Computed values

## EuMgNiH₄ in P2₁3
r2SCAN shifted to the HSE06 gap results
direct absorption at 589 nm: 0.00 per μm
efficiency of an ideal solar cell 0.5 μm thick by direct absorption: 12.8 %